Compound, Space group, Functional, Formation energy [eV/atom]
TaNbCN, "P-6, no. 174", PBEsol, -0.8
Hf3Co3Ge2Si, "P-6, no. 174", PBEsol, -0.7
Ti3Ta3Al2C4, P3m1, r²SCAN, -0.8
In4AlP4As, "Cm, no. 8", PBEsol, -0.3